[optB88-vdW//rev-vdW-DF2] reaction AlCpI* → AlI* + (Cp)* on Al-terminated Ni2Al3(10-11) (remark: the same calculation in rev-vdW-DF2 missed its lab check; the barrier may be far too high, as the top wasn't joined to the reactant; no saddle, as the path falls straight to the products): Ea along the proposed path (from the adsorbed reactant) = 0.27 eV
[optB88-vdW//rev-vdW-DF2] the reaction AlH(EtCp)* → Al(EtCp)* + H* on Al/Ru-terminated RuAl(110) (remark: the same calculation in rev-vdW-DF2 missed its lab check; an adsorbate's ring lies on the surface, and has nearly left its metal; no saddle, as the path falls straight to the products; the top lies below the separated reactants or products): Ea along the proposed path (from the adsorbed reactant) = -0.11 eV
[optB88-vdW//rev-vdW-DF2] dissociation of adsorbed Ni(PF3)2 into adsorbed Ni(PF3) and PF3 on the Al-terminated NiAl(100) surface (remark: the same calculation in rev-vdW-DF2 missed its lab check; the barrier may be far too high, as the top wasn't joined to the reactant; no saddle, as the path falls straight to the products): Ea along the proposed path (from the adsorbed reactant) = 0.49 eV
[rev-vdW-DF2] TiI4(a) → TiI3(a) + I(a) on Ti5Si3(0001)-Si/Ti (remark: this method missed its lab check; the program warned about an electronic state; it probably has a faster way to split; no saddle, as the path falls straight to the products; further bonds break past the saddle; the top lies below the separated reactants or products): Ea along the proposed path (from the adsorbed reactant) = -0.06 eV, highest energy on the proposed pathway, relative to the vapor-phase reactant = -3.69 eV
[RPBE//rev-vdW-DF2] reaction Ti(HCl)CpNCl* → TiCpNCl* + HCl* on N/Ti-terminated TiN(100) (remark: no saddle was found on the path; a reactant or product has no intact minimum): Ea along the proposed path (from the adsorbed reactant) = 0.16 eV
[r²SCAN+rVV10//rev-vdW-DF2] formation of AlCl2* and Cl* from AlCl3* on the Al/Rh-terminated RhAl(110) slab with PF3 preadsorbed at a surface density of 3.0 nm⁻², 1.01 nm² cell (remark: the same calculation in rev-vdW-DF2 missed its lab check on clean surfaces' barriers; the layer rearranges into a higher form than its reference, and a lower one may exist; no saddle was found on the path): Ea along the proposed path (from the adsorbed reactant) = 0.09 eV, highest energy on the proposed pathway, relative to the vapor-phase reactant = -2.08 eV, difference in the proposed energy profile's maximum, precovered minus clean surface, with the gas phase as energy zero = 0.14 eV
[optB88-vdW//rev-vdW-DF2] reaction Hf(MeCp)2(NH3)* → Hf(MeCp)2* + NH3* on Hf/N-terminated HfN(100) (remark: the same calculation in rev-vdW-DF2 missed its lab check; no saddle, as the path falls straight to the products): Ea along the proposed path (from the adsorbed reactant) = 0.09 eV
[RPBE//rev-vdW-DF2] HCOOH* → COOH* + H* on Mo(321) precovered with 5.4 I/nm², 1.11 nm² cell (remark: the layer rearranges into a higher form than its reference, and a lower one may exist; no saddle, as the path falls straight to the products; the reactant is unbound in this method, so this means little): Ea along the proposed path (from the adsorbed reactant) = 0.07 eV
[optB88-vdW//rev-vdW-DF2] surface reaction SiH2Br2_ads → SiHBr2_ads + H_ads on tetragonal MoSi2(110) terminated by both Mo and Si atoms (remark: the same calculation in rev-vdW-DF2 missed its lab check; it probably has a faster way to split; no saddle was found on the path): Ea along the proposed path (from the adsorbed reactant) = 0.01 eV, highest energy on the proposed pathway, relative to the vapor-phase reactant = -2.04 eV
[RPBE//rev-vdW-DF2] the reaction Si2H6* → SiH3SiH2* + H* on Ni/Si-terminated NiSi(111) precovered with 1.3 iPr-amd per nm², 1.54 nm² cell, iPr-amd: N,N'-diisopropylacetamidinate (remark: an adsorbed state may be short-lived; the layer rearranges into a higher form than its reference, and a lower one may exist; the barrier may be far too high, as the top wasn't joined to the reactant; no saddle, as the path falls straight to the products; the reactant is unbound in this method, so this means little): Ea along the proposed path (from the adsorbed reactant) = 0.81 eV
[RPBE//rev-vdW-DF2] BCl2(a) → BCl(a) + Cl(a) on the Rh(100) facet (remark: no saddle was found on the path): Ea along the proposed path (from the adsorbed reactant) = 0.20 eV
[r²SCAN+rVV10//rev-vdW-DF2] reaction AlH(Cp)* → Al(Cp)* + H* on Al/Cu-terminated θ-CuAl2(101) (remark: the same calculation in rev-vdW-DF2 missed its lab check; no saddle, as the path falls straight to the products): Ea along the proposed path (from the adsorbed reactant) = 0.04 eV
[RPBE//rev-vdW-DF2] SiH4* → SiH3* + H* on Ru(10-15) precovered with 5.9 Si/nm², 1.35 nm² cell (remark: it may split as it lands; no saddle was found on the path): Ea along the proposed path (from the adsorbed reactant) = 0.00 eV
[rev-vdW-DF2] O3* → O2* + O* on EtCp-precovered Ir(111) (1.2 EtCp/nm²), 1.61 nm² cell (remark: this method missed its lab check on clean surfaces' barriers; an adsorbed state may be short-lived; it may split as it lands; no saddle, as the path falls straight to the products): Ea along the proposed path (from the adsorbed reactant) = 0.05 eV
[r²SCAN+rVV10//rev-vdW-DF2] RuCl4* → RuCl3* + Cl* on Ru/Si-terminated CsCl-type RuSi(110) with 14.4 Si/nm² preadsorbed, 0.97 nm² cell (remark: the same calculation in rev-vdW-DF2 missed its lab check on clean surfaces' barriers; no saddle was found on the path; may be bound too weakly, as this method favours another spin; further bonds break past the saddle): Ea along the proposed path (from the adsorbed reactant) = 2.88 eV, highest energy on the proposed pathway, relative to the vapor-phase reactant = -1.29 eV
[optB88-vdW//rev-vdW-DF2] reaction Al(N(CH3)2)2(CH3)* → Al(N(CH3)2)2* + CH3* on Al-terminated D023-ZrAl3(110) (remark: the same calculation in rev-vdW-DF2 missed its lab check; no saddle was found on the path): Ea along the proposed path (from the adsorbed reactant) = 0.58 eV, highest energy on the proposed pathway, relative to the vapor-phase reactant = -2.25 eV
[rev-vdW-DF2] the reaction AlCl3* → AlCl2* + Cl* on Al-terminated Al3Ta(110) precovered with 8.6 Cl per nm², 1.4 nm² cell (remark: this method missed its lab check on clean surfaces' barriers; the surface itself rearranges; the layer rearranges into a higher form than its reference, and a lower one may exist; an adsorbed state may be short-lived; the layer has a lower arrangement that the search missed; the barrier may be far too high, as the path may not begin at the reactant's lowest pose; may include a further rebuilding of the surface; no saddle, and the path may rise further): Ea along the proposed path (from the adsorbed reactant) = 1.08 eV
[optB88-vdW//rev-vdW-DF2] dissociation of adsorbed Mo(PF3)4 into adsorbed Mo(PF3)3 and PF3 on the Si-terminated Mo5Si3(110) surface (remark: the same calculation in rev-vdW-DF2 missed its lab check; no saddle was found on the path): Ea along the proposed path (from the adsorbed reactant) = 0.85 eV
[r²SCAN+rVV10//rev-vdW-DF2] the reaction Mo(NH)Br4* → Mo(HBr)NBr3* on Mo/N-terminated β-Mo2N(001) (remark: the same calculation in rev-vdW-DF2 missed its lab check; no saddle was found on the path): Ea along the proposed path (from the adsorbed reactant) = 1.76 eV
[rev-vdW-DF2] the reaction Si2H6* → 2 SiH3* on Si-terminated CoSi2(111) precovered with 9.9 Cl per nm², 1.12 nm² cell (remark: this method missed its lab check on clean surfaces' barriers; the surface itself rearranges; the layer has a lower arrangement that the search missed; the layer rearranges into a higher form than its reference, and a lower one may exist; may include a further rebuilding of the surface; no saddle, and the path may rise further): Ea along the proposed path (from the adsorbed reactant) = 4.19 eV
[RPBE//rev-vdW-DF2] reaction Ir(CH2CHCH2)* → Ir* + CH2CHCH2* on Si-terminated IrSi(011) (axes b < a < c) precovered with 15.3 Si per nm², 1.57 nm² cell (remark: the surface itself rearranges; an adsorbed state may be short-lived; the layer is metastable; no saddle was found on the path; the top lies below the separated reactants or products): Ea along the proposed path (from the adsorbed reactant) = 0.33 eV, highest energy on the proposed pathway, referenced to products adsorbed on separate slabs = -0.12 eV
[r²SCAN+rVV10//rev-vdW-DF2] Co(CO)3(NO)* → Co(CO)3* + NO* on N(CH3)2-precovered (2.6 nm⁻²) Co/Si-terminated CoSi(100), 1.17 nm² cell (remark: the same calculation in rev-vdW-DF2 missed its lab check on clean surfaces' barriers; a pose with a barely broken bond is lower; an adsorbed state may be short-lived; it may split as it lands; the layer rearranges into a higher form than its reference, and a lower one may exist; no saddle, as the path falls straight to the products; the slab's lower magnetic state isn't used): Ea along the proposed path (from the adsorbed reactant) = 0.02 eV